{"compound": "LaPdGa2Si", "space_group": "Imm2", "system": "(010) surface, 12.6 Å film", "method": "DFT-HSE06", "remark": "doubtful: it includes the strain energy of another functional's geometry", "γ_surf [J/m²]": 1.19}